Calculated properties

crystal & space group & functional & remark & ΔH$_{mix}$ relative to TiCo$_{3}$Al$_{2}$ (P4/mmm) and ZrCo$_{3}$Al$_{2}$ (P4/mmm) [meV per atom] \\
\hline
ordered Zr$_{0.5}$Ti$_{0.5}$Co$_{3}$Al$_{2}$ & I4/mmm, No. 139 & optB88-vdW & doubtful: it includes the strain energy of another functional's geometry & 19.55 \\